First-principles data

formula, symmetry, system, method, remark, result
diopside (calcium magnesium metasilicate), -, under biaxial strain of -1% in the (001) plane, r2SCAN, -, hole eff. mass (directional harmonic avg.) 2.290 mₑ; strain energy 2.036 meV atom⁻¹; half-trace of the in-plane stress tensor (compression negative) -2.676 GPa
TiVGeSi3, C2, [100] axis strained uniaxially by -1.2%, PBE, -, theoretical VBM–CBM gap 0.00 eV
CaZrCo4Si4, C2/m, [010] axis strained uniaxially by -2.25%, PW91, "doubtful: the average over energy may be far from the value at the Fermi level itself, and can even change the other way", density of states within about 0.2 eV of the Fermi energy 0.534 states/eV per atom
InAl7P8, R3m, -, PBEsol, -, hole eff. mass (directional harmonic avg.) 0.393 mₑ
NiCuAl2, P4/mmm, [001] axis strained uniaxially by +3%, PBE, -, density of states within about 0.2 eV of the Fermi energy 0.236 states/eV per atom; ⟨v_F⟩ 9.102 10⁵ m/s
TiNbGa2, Pmmm, "(001) biaxial strain, ε_∥ = -2.25%, ε_⊥ = 0", LDA, -, average distance from each atom to its closest neighbor 2.706 Å; minimum first-shell distance around Ga 2.694 Å; distance from gallium to the furthest atom in its first coordination sphere 2.850 Å
ZrTiPd2Si4, Pm, "(100) biaxial strain, ε_∥ = +2%, ε_⊥ = 0", PET-OMAD-S (machine-learned potential), -, strain energy 11.06 meV atom⁻¹; half-trace of the in-plane stress tensor (compression negative) 5.437 GPa
Cd3InScO6, R3m, at 10 GPa, PBE, -, theoretical VBM–CBM gap 0.69 eV
Hf2TiCN2, P3m1, -, TPSS, doubtful: it includes the strain energy of another functional's geometry, formation energy from the elements -1.60 eV atom⁻¹
Zn2SSe, P3m1, -2.25% uniaxial strain along [0001], PBEsol, -, total (electronic + ionic) dielectric constant 9.4
In3PAsSb, Imm2, -0.75% biaxial strain in the (001) plane, PBE, -, unit-cell parameter a 4.391 Å; b-axis lattice constant 4.391 Å; c-axis length 18.80 Å; ρ_calc 5.240 g/cm3; average distance from each atom to its closest neighbor 2.668 Å; minimum first-shell distance around As 2.676 Å
TiFe5Co6, P2/m, strained +2.25% in shear between [001] and [010], MACE-MPA-0 (machine-learned potential), -, strain energy 2.498 meV atom⁻¹; shear stress 2.978 GPa
cubic SnTiO3, -, -, PBEsol, -, hole eff. mass (directional harmonic avg.) 0.335 mₑ
Zr3Si3N8, P-6, -, HSE03, -, theoretical lowest direct bandgap 3.000 eV
Co9Pd5, P3m1, -, PBEsol, -, formation energy from the elements 0.09 eV atom⁻¹
Au2GaBC2, P-6m2, -, PBEsol, doubtful, formation energy from the elements 1.06 eV atom⁻¹